{"compound": "the reaction Cu(P(CH3)3)Cp(g) + 1/2 N2H4(g) → Cu(s) + CpH(g) + P(CH3)3(g) + 1/2 NHNH(g)", "method": "ωB97M(2) with measured sublimation enthalpies", "remark": "the same calculation in ωB97M-V missed its lab check", "change in enthalpy on reaction, ΔH, at 298 K [eV]": 0.86}
{"compound": "net reaction TiI4(g) + 2SiCl4(g) + 6H2(g) = TiSi2(s) + 8HCl(g) + 4HI(g)", "method": "CCSD(T) with measured sublimation enthalpies and rev-vdW-DF2's formation energy of the solid", "change in enthalpy on reaction, ΔH, at 298 K [eV]": 8.04}
{"compound": "reaction 3 WO2Cl2(g) + 4 CO(g) → W(s) + 2 WOCl3(g) + 4 CO2(g)", "method": "CCSD(T) with measured sublimation enthalpies", "change in enthalpy on reaction, ΔH, at 298 K [eV]": 0.13}
{"compound": "deposition of solid Rh from RhH(PF3)4 vapor and 1/2 equiv of O3 gas with release of 4 PF3, 1/2 O2 and 1/2 H2O as gases", "method": "ωB97M(2) with measured sublimation enthalpies", "remark": "the same calculation in ωB97M-V missed its lab check", "change in enthalpy on reaction, ΔH, at 298 K [eV]": -0.04}
{"compound": "reaction Pt(MeCp)(CH3)3(g) + 9 N2H4(g) → Pt(s) + 9 HCN(g) + 8 H2(g) + 9 NH3(g)", "method": "CCSD(T) with measured sublimation enthalpies", "change in enthalpy on reaction, ΔH, at 298 K [eV]": -3.10}